compound	space group	functional	K<sub>0</sub> [GPa]
Rh<sub>2</sub>Cu<sub>3</sub>Al<sub>3</sub>	#189	SevenNet-l3i5 (machine-learned potential)	134
Sr<sub>2</sub>CaO<sub>3</sub>	#164	DFT (LDA)	110
CaLaNi	#63	DFT (PBEsol)	34
PtNiCuAl<sub>3</sub>	#99	hybrid DFT (HSE06)	160
VNb<sub>2</sub>	#139	DFT (LDA)	192
Sr<sub>6</sub>Cu<sub>2</sub>AuBi<sub>3</sub>	#71	DFT (PBEsol)	37
Nb<sub>2</sub>Mo<sub>5</sub>W	#139	hybrid DFT (HSE06)	270
SrZn<sub>2</sub>GaSi	#107	HSE12s	61
ZnGeN<sub>2</sub>	#166	DFT (PBEsol)	217
Nb10MnRe	I4/mmm	MACE-MPA-0 (machine-learned potential)	200
In5GaAs2Sb4	C2	SOGGA	49
MgCrO<sub>4</sub>	#63	PET-OMAD-S (machine-learned potential)	65